| crystal | symmetry | case | functional | net spin moment of the cell [μB] |
|---|---|---|---|---|
| Ba4Ta2O9 | P63/m | P substituting for O (4-fold site), 1 in 18 | vdW-DF2 | 1 |